r²SCAN+rVV10 predicts that the Ba3 N1(101̄0) surface in No. 193 has an E_vac − EF of 2.7 eV.
r²SCAN+rVV10 gives the Ru5 Sc4 Ta1(105) surface in No. 123 an E_vac − EF of 4.2 eV.
r²SCAN gives the In1 Pt1(101̄0) surface in No. 194 an E_vac − EF of 4.1 eV.
r²SCAN+D4 gives the (0001) surface of Sb3Se4 in R-3m an E_vac − EF of 4.6 eV.
r²SCAN+rVV10 predicts that the In1 Mg1 Sc3(110) surface in No. 107 has an E_vac − EF of 3.9 eV.
r²SCAN predicts that the Cu4 Te3 Tl1(103) surface in No. 123 has an E_vac − EF of 4.5 eV.
r²SCAN predicts that the Cu2 Li4 Sr1(010) surface in No. 65 has an E_vac − EF of 3.1 eV.
r²SCAN predicts that the Ge1 Rh5 V2(110) surface in No. 123 has an E_vac − EF of 4.3 eV.
RPBE predicts that the Mn2 Pd3(107) surface in No. 139 has an E_vac − EF of 4.4 eV.
r²SCAN predicts that the (210) surface of Ni2Si in Pnma (no spin) has an E_vac − EF of 5.0 eV. In experiments on Ni2Si (Pnma), the work function is 4.79 eV (polycrystal).
r²SCAN predicts that the Ga1 Ni2 Sc1(101̄2) surface in No. 194 (non-spin-polarized) has an E_vac − EF of 3.9 eV.
r²SCAN+rVV10 gives the (112) surface of Pd3Se in Cmcm an E_vac − EF of 5.1 eV.
r²SCAN predicts that the (100) surface of Th2C in Fd-3m has an E_vac − EF of 2.9 eV.
GGA-PBEsol predicts that the In1 Mg1 Ni1(101) surface in No. 70 (non-spin-polarized) has an E_vac − EF of 4.1 eV.
r²SCAN+rVV10 gives the Al2 Mg6 Sr1(0001) surface in No. 166 an E_vac − EF of 4.0 eV.
r²SCAN gives the Hf5 N6 Y1(131) surface in No. 12 an E_vac − EF of 1.9 eV.
r²SCAN gives the ordered Ta₀.₅Nb₀.₅C(101̄4) surface in No. 166 an E_vac − EF of 3.6 eV.
r²SCAN+rVV10 predicts that the Bi1 Cs2 Na2(011̄8) surface in No. 166 has an E_vac − EF of 1.9 eV.
r²SCAN predicts that the Ca1 Pt1 Zn1(011) surface in No. 63 has an E_vac − EF of 3.3 eV.
r²SCAN gives the Fe4 Ga1 Mn1(011) surface in No. 2 an E_vac − EF of 4.2 eV.
r²SCAN gives the Mn3 Si1 W2(101̄0) surface in No. 194 an E_vac − EF of 4.5 eV.
r²SCAN predicts that the Cu1 Sb1 Se1(301) surface in No. 62 has an E_vac − EF of 4.8 eV.
r²SCAN+rVV10 predicts that the Ca2 Pt2 Sn1(111̄) surface in No. 15 has an E_vac − EF of 3.4 eV.
r²SCAN gives the Al1 Cu3(104) surface in No. 129 an E_vac − EF of 4.6 eV.
r²SCAN predicts that the (10-17) surface of Ta2Mo5 in R-3m has an E_vac − EF of 4.6 eV.
r²SCAN gives the (111) surface of Fe3Al2B2 in Cmmm (no spin) an E_vac − EF of 5.0 eV.
r²SCAN predicts that the (11-21) surface of Zr6N in P-3m1 has an E_vac − EF of 3.2 eV.
r²SCAN gives the (11-21) surface of ScIr3B2 in P6/mmm an E_vac − EF of 5.0 eV.
r²SCAN gives the (221) surface of UB4 in P4/mbm an E_vac − EF of 3.7 eV. As measured, UB4 (P4/mbm) has a work function of 3.38 eV (298 K).
r²SCAN gives the (321) surface of AcAg in Pm-3m an E_vac − EF of 2.7 eV.
GGA-PBEsol predicts that the Ge1 Hf1 Mo1(210) surface in No. 62 has an E_vac − EF of 4.4 eV.
r²SCAN predicts that the Cu3 Ti1(021) surface in No. 59 has an E_vac − EF of 4.4 eV.